Compound	Symmetry	Functional	Formation energy [eV/atom]
Dy<sub>3</sub>NiAl<sub>3</sub>Ge<sub>2</sub>	P-62m, #189	r²SCAN+rVV10	-0.83